Within PBEsol, orthorhombic MgCuZn (space group Imma) (-1.6% isotropic strain within the (001) plane) is found to have a longest distance from Mg to its first shell of neighbours of 3.066 Å and a strain normal to the (001) plane of 1.185 %. monoclinic ordered Mg0.75Zn0.25O (space group C2/m) (+0.5% isotropic strain within the (001) plane) was studied in PBE, where its longest distance from Mg to its first shell of neighbours equals 2.143 Å and its strain normal to the (001) plane equals -0.335 %. Within PBEsol, monoclinic Mg3CdZn4O8 (space group Pm) (ε_[001] = -2%, uniaxial) is found to have a longest distance from Mg to its first shell of neighbours of 1.996 Å and a mean transverse strain of 0.650 %. Within PBEsol, forsterite (Mg2SiO4) (space group Pnma) (at 4.5 gigapascals) is found to have a longest distance from Mg to its first shell of neighbours of 2.178 Å and a change in volume of -3.281 %. Within r²SCAN, monoclinic Mg4ZrSnO8 (space group P2/m) (+3% isotropic strain within the (001) plane) is found to have a longest distance from Mg to its first shell of neighbours of 2.389 Å and a strain normal to the (001) plane of -1.955 %. Within PBE, orthorhombic ordered Mg0.25Cd0.75S (space group Amm2) (ε_[001] = -3%, uniaxial) is found to have a longest distance from Mg to its first shell of neighbours of 2.486 Å and a mean transverse strain of 1.243 %. Within PBEsol, orthorhombic MgZn2O3 (space group Imm2) is found to have a longest distance from Mg to its first shell of neighbours of 1.970 Å. Within LDA, orthorhombic MgAg2 (space group Immm) (ε_[001] = -1.5%, uniaxial) is found to have a longest distance from Mg to its first shell of neighbours of 3.023 Å and a mean transverse strain of 0.572 %. Within PBEsol, orthorhombic MgHf2O5 (space group Cmcm) (ε_[001] = +1.5%, uniaxial) is found to have a longest distance from Mg to its first shell of neighbours of 2.291 Å and a mean transverse strain of -0.305 %. monoclinic SnMgSiGeN4 (space group Cm) (+1% isotropic strain within the (001) plane) was studied in r²SCAN, where its longest distance from Mg to its first shell of neighbours equals 2.133 Å and its strain normal to the (001) plane equals -0.537 %. Within PBEsol, monoclinic MgSe2O5 (space group C2/c) (ε_[001] = +1.2%, uniaxial) is found to have a longest distance from Mg to its first shell of neighbours of 2.121 Å and a mean transverse strain of -0.234 %. orthorhombic MgSiN2 was studied in PBEsol, where its longest distance from Mg to its first shell of neighbours equals 2.123 Å.